- Zn solute at the Σ7(0001) twist GB in hcp Ru, with 0.75 solute atoms per square nanometre: RPBE (remark: the same calculation in r2SCAN missed its lab check) segregation energy at the most stable site, relative to the most stable site in bulk Ru (negative = bound) -0.62 eV